Calculated properties

r²SCAN gives a two-dimensional crystal of rhombohedral BN (2-layer) (remark: doubtful) an electron affinity of 1.06 eV. In experiments on BN (cubic, F-43m), the electron affinity is -0.3 eV.

GGA-PBEsol gives the (0 0 1) surface of RbBiO<sub>2</sub> (C2/c) (7.6-Å-thick slab) an electron affinity of 2.45 eV.